Computed values

In2AlGaP4 (indium aluminum gallium phosphide) [Cm], (010) face, 8.1 Å film / DFT-PBE / E_vac − E_CBM: 4.00 eV
InGaSe2 (indium gallium selenide) [P3m1] / PBE0@PBE / calculated smallest valence-to-conduction band gap at the same k-point: 1.668 eV